compound	symmetry	theory	volume [Å³/atom]
SnHf2SiO8	Imm2	MACE-MPA-0 (machine-learned potential)	11.5
K2NaNb3S9	P3m1	PET-OMat-S+D3(BJ) (machine-learned potential)	23.2